DFT results

W2SSe3 (C2/m) (+3% biaxial strain in the (100) plane) was studied in HSE06@PBE, where its calculated band gap equals 1.09 eV. trigonal Hf₂RuN₃ (P3̄m1) was studied in revPBE, where its calculated band gap equals 0.00 eV. tetragonal YSc₂InN₄ (I4̄m2) was studied in HSE06, where its calculated band gap equals 1.83 eV. cubic BaTiO3 (Pm-3m) (+4.5% uniaxial strain along [001]) was studied in HSE06, where its calculated band gap equals 3.04 eV. In experiments on unstrained BaTiO3 (Pm-3m), the band gap is 3.41 eV (thermal gap from high-temperature equilibrium conductivity (above 600 C), conductivity minimum vs PO2). Within revTPSS, gamma-P3N5 (Imm2) is found to have a calculated band gap of 2.77 eV. In the lab, P3N5 (amorphous) shows an optical gap of 5.1 eV (film, approximate value). orthorhombic MnFe₂Pt₄Pd₅ (Pmmm) (using the MnFe₂Pt₄Ni₅ cell parameters) was studied in LDA, where its calculated band gap equals 0.00 eV. Within HSE06@PBE, tetragonal Sr₂HfSnO₆ (P4/m) is found to have a calculated band gap of 5.39 eV. monoclinic ordered AlAs₀.₂₅Sb₀.₇₅ (Cm) ((010) plane strained biaxially by +0.75%) was studied in GLLB-SC, where its calculated band gap equals 1.62 eV.